{"compound": "As-doped Ge (Fd-3m, 6.8×10²⁰ cm⁻³, 1.56 at.% substitutional As)", "system": "periodic dopants in charge state q = 0, undoped lattice parameters from r2SCAN", "method": "r²SCAN", "remark": "rough, as the carriers share unlike valleys", "mean lattice strain Δa/a on cell relaxation [%]": 0.186, "linear lattice dilation per unit dopant density [Å³]": 2.72}
{"compound": "heavily antimony-doped 3C-SiC (F-43m) with 1.56% carbon-site substitution (7.6×10²⁰ cm⁻³)", "system": "periodic dopants in charge state q = 0, undoped lattice parameters from r2SCAN", "method": "r²SCAN", "remark": "not checked against measurements", "mean lattice strain Δa/a on cell relaxation [%]": 0.565, "linear lattice dilation per unit dopant density [Å³]": 7.48, "calculated ΔE_g from dopant-induced strain only [eV]": 0.011}